Computed values

Ta4Zr2C3 (P31m) by TM → energy of formation -0.64 eV per atom
SrCr₂C₂ (I4/mmm) by DFT-r2SCAN → volume 14.6 Å³ per atom
Li₂O (Fm3̄m), biaxial ε_∥ = +1.6%, (110) plane by HSE06+BSE → binding energy of the lowest direct exciton 0.939 eV, energy of the lowest bright exciton 5.992 eV, refractive index at 589 nm with excitons 1.817 [measured: unstrained Li2O (Fm-3m): refractive index 1.644 (at 589.3 nm, 293 K)]
YGeBi (Cmcm) by SevenNet-l3i5 (machine-learned potential) → lowest optical phonon at the zone centre (negative if imaginary) 29.05 cm⁻¹
GaAl₃N₃As (P3m1), biaxial ε_∥ = -2.4%, (0001) plane by DFT (LDA) (remark: doubtful) → energy relative to the unstrained cell 11.15 meV/atom
BaMgTe₂ (R3̄m) by GLLB-SC → hole mass (harmonic mean over directions) 0.367 m_e
TaTiAu₈ (Cmmm) by SOGGA → volume 16.6 Å³ per atom
Ta₄Nb₄MnFe (Cmmm), uniaxial ε_[010] = +2.4%, ε_⊥ = 0 by DFT-PBEsol (remark: without LO-TO splitting) → top optical phonon 251 cm⁻¹
Zr4AuGe (I422) by DFT (LDA) → density of states within about 0.2 eV of the Fermi level 1.101 states/eV per atom
ordered Rb₁.₅K₀.₅S (P4̄m2) by PBEsol+D3 → mean electron mass 0.33 electron masses
ordered Ga₀.₈Al₀.₂Sb₀.₆As₀.₄ (Imm2) by DFT-PBEsol (remark: without LO-TO splitting) → top optical phonon 319 cm⁻¹
Ba2ScSbO6 (Fm-3m), +0.75% biaxial strain in the (001) plane by N12 → energy relative to the unstrained cell 1.254 meV/atom, mean in-plane stress, positive in tension 2.252 GPa
Ta₂VC₂Si (I4mm) by DFT-PBEsol → volume 12.8 Å³ per atom
InB3Sb2As2 (Amm2), -4.5% biaxial strain in the (001) plane, other dimensions held by DFT-r2SCAN → lowest optical phonon at the zone centre (negative if imaginary) 17.95 cm⁻¹
ordered In₀.₄Ga₀.₄Al₀.₂As (Imm2), constrained to the In₂Ga₂AlSb₅ lattice by DFT-HSE06 → theoretical band gap 0.00 eV
CaLa₂SnO₆ (R3) by DFT (LDA) → volume 14.0 Å³ per atom
AgAlSnS₄ (I4̄), biaxial ε_∥ = +0.8%, (001) plane by DFT-r2SCAN → energy relative to the unstrained cell 0.286 meV/atom, mean in-plane stress, positive in tension 0.236 GPa
ZnIn₄N₄S (R3m) by PET-OMat-S (machine-learned potential) → shear modulus (Hill average) 42.95 GPa, Young's modulus (Hill average) 113.7 GPa, elastic constant C11 187.3 GPa, elastic constant C12 76.38 GPa, elastic constant C13 59.87 GPa, elastic constant C33 198.7 GPa
ordered Mo₀.₅W₀.₅Pt₅ (C2/m) by TPSS → density of states within about 0.4 eV of the Fermi level 0.978 states/eV per atom
Sc₃Cu₂Al (P4/mmm), constrained to the Ti₃Cu₂Al lattice by DFT-PBEsol → density of states within about 0.2 eV of the Fermi level 0.936 states/eV per atom, Drude plasma energy (mean over directions) 5.326 eV, Drude plasma energy (in the basal plane) 5.361 eV, Drude plasma energy (along c) 5.254 eV, resistivity times mean free path, ρλ (mean over directions) 7.787 10⁻¹⁶ Ω m², resistivity times mean free path, ρλ (in the basal plane) 7.671 10⁻¹⁶ Ω m²
MnPbSeTe (P4mm) by TM (remark: not the ground state) → theoretical band gap 0.00 eV
B₂NSb (R3m) by r²SCAN+rVV10 → volume 12.2 Å³ per atom
Cd₂ZnSeTe₂ (C222) by DFT-PBEsol → shear modulus (Hill average) 21.27 GPa, Young's modulus (Hill average) 56.35 GPa, Poisson's ratio (Hill average) 0.325, longitudinal speed of sound in a polycrystal 3.559 km/s, transverse speed of sound in a polycrystal 1.813 km/s, elastic Debye temperature 202.3 K
Be₂HgSSe₂ (Cmc2₁) by vdW-DF3-opt2 → hole mass (harmonic mean over directions) 0.409 m_e
NbVPt3Zn (I4/mmm) by DFT-PBEsol → energy of formation -0.62 eV per atom
SrZnInSi₂ (Imm2) by DFT-HSE06 → energy of formation -0.14 eV per atom
CdBeZn₂S₄ (R3m) by HSE12 → theoretical smallest direct gap 3.280 eV
TlNO₃ (R3m) by DFT-r2SCAN (remark: doubtful: it relaxed to a cell whose proportions differ from the given one's by over 8%) → mean electron mass 1.47 electron masses
BaMgAu (P4/nmm) by DFT-r2SCAN → energy of formation -0.59 eV per atom
VW₃N₄ (Amm2) by mBEEF → density of states within about 0.2 eV of the Fermi level 0.490 states/eV per atom
Mo2WSe6 (Cm) by AK13 → theoretical smallest direct gap 1.296 eV
KHg₂AlS₄ (I222), pressure: 0.5 GPa by DFT (LDA) → volume 23.4 Å³ per atom